Calculated properties

TaBiC$_{2}$ in R3m was studied in PBEsol, where its computed bandgap equals 0.70 eV.

Within PBEsol, Hf$_{2}$TiSiO$_{8}$ in Pm is found to have a computed bandgap of 1.94 eV.

Within PBEsol, Mg4CePtAg2 in R-3m (-0.5% uniaxial strain along [11-20]) is found to have a total magnetic moment per atom of 0.13 Bohr magnetons per atom.

A two-dimensional structure of In$_{2}$SnTe$_{4}$ (with the lattice vectors of SnSc$_{2}$Te$_{4}$) was studied in LDA, where its work function φ equals 5.18 eV.